Simulation summary

At the ωB97M-V/SMD//B3LYP-D4 with 12 explicit outer waters level, the binding of neutral C10H16N2O8 to [Sn(OH)4(H2O)2] in water yielding [Sn(C10H12N2O8)(H2O)2] and 4 H2O (ligand, in any protonation state: ethylenediaminetetraacetate) (remark: not checked against measurements, and ωB97M-V/SMD's mean absolute error on binding constants is 2.5 log units) shows a decadic logarithm of Keq at 25 °C of 16.1 and a standard Gibbs energy of reaction (ΔrG°) at 25 °C of -91.8 kJ/mol.
At the collision-limit rate theory on ωB97M-V//ωB97X-D3(BJ) level, the gas-phase reaction Ga(NH2)F2 + NH3 → Ga(NH2)2F + HF (remark: this method missed its lab check on rates; no saddle was found, and the real rate may be far lower; the pair may be trapped as a complex) shows a log₁₀ of an upper limit to the reaction efficiency per collision at 100 °C in the high-pressure limit of -5.6, a log₁₀ of an upper limit to the reaction efficiency per collision at 200 °C in the high-pressure limit of -4.3, a log₁₀ of an upper limit to the reaction efficiency per collision at 300 °C in the high-pressure limit of -3.4 and a log₁₀ of an upper limit to the reaction efficiency per collision at 400 °C in the high-pressure limit of -2.8.
At the LDA level, an α-In2Se3-type monolayer of In2S2Se (S-In-S-In-Se from the bottom) (the polar form is the one with its fourfold metal below, in the reversed form with its fourfold metal above, on the polar form's lattice) (remark: not checked against measurements) shows an energy relative to the polar form of -1.10 meV per 5-atom cell and a ΔV (vacuum above minus vacuum below) of 1.652 V.
At the r2SCAN+rVV10 level, a single N atom adsorbed on Mo(211) (remark: not checked against measurements; the slab's magnetism may be an artefact) shows an E_ads (vs. isolated atom, negative = bound) of -6.430 eV.
According to r²SCAN, diamond (Fd-3m) with Si on 0.781% of the C sites (1.4×10²¹ cm⁻³) (periodic array of neutral dopants, at the undoped r2SCAN lattice, no spin-orbit coupling) (remark: not checked against measurements) has a ΔEC on doping, lowest sublevel of the split edge of -0.050 eV, a CB-edge spectral weight in the lowest split level of 56 %, a doping-induced shift of the second-lowest level of the split conduction band edge of 0.014 eV and a spectral weight of the second-lowest CBM-derived level of 43 %.
At the transition-state theory with Eckart tunneling on r2SCAN-D4//ωB97X-D3(BJ) level, the gas-phase reaction SiH(CH3)2(OH) + H2O → SiH(CH3)(OH)2 + CH4 (remark: the same calculation in ωB97M-V missed its lab check on rates) shows a log10 of the bimolecular rate constant in cm³/(molecule·s) at 100 °C (high-pressure limit) of -34.8, a log10 of the bimolecular rate constant in cm³/(molecule·s) at 200 °C (high-pressure limit) of -30.7, a log10 of the bimolecular rate constant in cm³/(molecule·s) at 300 °C (high-pressure limit) of -27.9 and a log10 of the bimolecular rate constant in cm³/(molecule·s) at 400 °C (high-pressure limit) of -25.9.
According to r2SCAN+rVV10, a freestanding MoSe2 monolayer with adsorbed HBr (associative (non-dissociative) adsorption at 0.66 nm⁻²) has a Q_Bader(adsorbate), net of -0.03 e and an adsorption-induced vacuum level shift of 0.21 eV.
At the LAK on r2SCAN geometries level, an In atom (neighbours O at 2.09, 2.12, 2.19, 2.21, 2.26 and 2.52 Å; nearest metal Zn at 3.13 Å; 6.17 Å from the defect) at an O vacancy holding one H (charge 0; as H on metal; the missing O was bonded to 2 In and 2 Zn; nearest metals Zn at 1.8 Å, Zn at 2.1 Å, In at 2.5 Å, In at 2.8 Å and In at 3.1 Å) in In-Zn-O in the amorphous phase (In:Zn at. ratio 2:1) (remark: not checked against measurements; a learned potential made the glass; it may ionize in a larger cell; the isotropic part lacks core polarization; this form is never the stable one in HSE06) shows a ¹¹⁵In isotropic hyperfine coupling constant of 59.8 MHz, a smallest-magnitude eigenvalue of the In-115 hyperfine matrix of 58.4 MHz, an intermediate-magnitude principal value of the ¹¹⁵In hyperfine tensor of 58.6 MHz and a ¹¹⁵In hyperfine coupling tensor principal component (largest in magnitude) of 62.6 MHz.